Calculated properties

Q: What does HSE06 hybrid DFT give for YbAu2Si2 in I4/mmm, #139?
A: The calculated energy gap is 0.00 eV.

Task: estimate the PET-MAD-S 1.6 (machine-learned potential) result for BaSrSnTe3 in C2, #5.
Answer: formation energy -1.45 eV atom⁻¹

Task: estimate the HISS result for Pd substituting for Au (next to 11 Au and 1 Ti) in TiAu8 in I4/mmm (1 in 24).
Answer: density of states within about 0.4 eV of the Fermi energy 0.449 states/eV per atom

Q: What does r2SCAN meta-GGA give for a (110)-oriented surface of MgIrRhAl in F-43m, #216 (4.3 Å thick film)?
A: The avg. NN distance rNN is 2.563 Å, the distance between the top and bottom atomic planes of the slab is 2.907 Å and the minimum interatomic distance is 2.498 Å.

Q: What does PET-OMat-S (machine-learned potential) give for the (10-10) surface of LaVN2 in P3121 (6.4 Å film)?
A: The surface formation energy is 1.27 J/m^2.

Q: What does r2SCAN meta-GGA give for Cr substituting for Mo in SrMo6Se8 in R-3 (1 in 12)?
A: The lattice parameter a is 9.605 Å, the length of lattice vector c is 12.10 Å, the mean distance between the dopant and its 9 nearest neighbours is 2.576 Å and the change in cell volume per atom is -0.764 %.

Task: estimate the r2SCAN meta-GGA result for a vanadium-on-Zn substitution in wurtzite-stannite Cu2ZnGeS4 in Pmn2_1, #31 (on 1 of 4 sublattice sites).
Answer: substitutional energy 0.28 eV

Task: estimate the HSE06 hybrid DFT result for a neutral As vacancy in Cs3As in P63cm (24-atom cell).
Answer: calculated largest energy gap near the Fermi level 0.300 eV and calculated E_gap (HOMO-LUMO) 0.000 eV

Task: estimate the HSE06 hybrid DFT result for Sn3Si6C in Imm2.
Answer: density of states within about 0.2 eV of the Fermi energy 0.119 states/eV per atom

Q: What does HSE06 hybrid DFT give for a Cl-on-S substitution (Cl_S) (next to 6 Ca) in Ca2MgS3 in P-3m1, #164 (on 1 of 12 sublattice sites)?
A: The calculated largest energy gap near the Fermi level is 3.483 eV and the calculated E_gap (HOMO-LUMO) is 0.000 eV.

Task: estimate the r2SCAN-L result for a (100)-oriented surface of RhZn8 in I4/mmm, #139 (8.2 Å thick film).
Answer: electron work function 3.91 eV

Task: estimate the HSE06 hybrid DFT result for a (010)-oriented surface of WMo2Ge4Si2 in Fmm2, #42 (12.1 Å thick film).
Answer: calculated energy gap 0.00 eV

Q: What does HSE06 hybrid DFT give for a neutral Si vacancy (Vac_Si) (site 2 of 3) in Ti2VSi3 in Amm2, #38 (supercell of 36 atoms)?
A: The density of states within about 0.4 eV of the Fermi energy is 0.448 states/eV per atom.

Q: What does HSE06 hybrid DFT give for a (010)-oriented surface of GaAl2Sb3 in Cc, #9 (13.0 Å thick film)?
A: The avg. NN distance rNN is 2.651 Å, the distance between the top and bottom atomic planes of the slab is 11.43 Å and the minimum interatomic distance is 2.632 Å.

Q: What does HSE06 hybrid DFT give for a neutral Te vacancy (V_Te) (site 2 of 2) in ordered BaSe0.25Te0.75 in Cmmm, #65 (supercell of 32 atoms)?
A: The net magnetic moment of the simulation cell (spin only) is 2 μB and the largest local magnetic moment (spin contribution) is 0.019 μB.

Task: estimate the SevenNet-l3i5 (machine-learned potential) result for Ti2Cr2AlC3 MAX phase.
Answer: polycrystalline shear modulus in the Voigt-Reuss-Hill approximation 89.37 GPa, Hill Young's modulus EH 231.5 GPa, single-crystal elastic constant C11 346.3 GPa, single-crystal elastic constant C12 127.5 GPa, single-crystal elastic constant C13 119.6 GPa and single-crystal elastic constant C33 280.6 GPa

Task: estimate the r2SCAN meta-GGA result for a Sb-on-As substitution (Sb_As) (site 3 of 3) in La2Cu3AuAs4 in C222, #21 (on 1 of 12 sublattice sites).
Answer: substitutional energy 0.19 eV

Q: What does DFT (PBEsol) give for a neutral N vacancy (V_N) (site 1 of 4) in ordered Sc0.875Al0.125N in P2/m, #10 (32 atoms per supercell, pure elements as reference)?
A: The defect formation energy is 3.72 eV.

Q: What does r2SCAN meta-GGA give for Cd3Y3Au2Ag in P-62m, #189?
A: The bulk elastic modulus is 84 GPa.

Q: What does DFT (PBEsol) give for Sb substituting for Ag in Ag3NO3Se in R3c (1 in 12)?
A: The calculated largest energy gap near the Fermi level is 0.671 eV and the calculated E_gap (HOMO-LUMO) is 0.068 eV.

Q: What does DFT (PBEsol) give for a (100)-oriented surface of K2TiF5 in Immm, #71 (8.0 Å thick film)?
A: The largest local magnetic moment (spin contribution) is 0.808 μB.

Task: estimate the DFT (PBEsol) result for a (110)-oriented surface of TaNb2Mo3 in Amm2, #38 (7.8 Å thick film).
Answer: surface formation energy 3.14 J/m^2

Q: What does HSE06 hybrid DFT give for a (100)-oriented surface of La5IrGa2 in Pbam, #55 (7.9 Å thick film) (remark: doubtful: it includes the strain energy of another functional's geometry)?
A: The surface formation energy is 0.71 J/m^2.

Task: estimate the r2SCAN+rVV10 result for the (001) surface of Pd2Te in I4/mmm (4.1 Å film) (remark: doubtful).
Answer: density of states within about 0.2 eV of the Fermi energy 0.423 states/eV per atom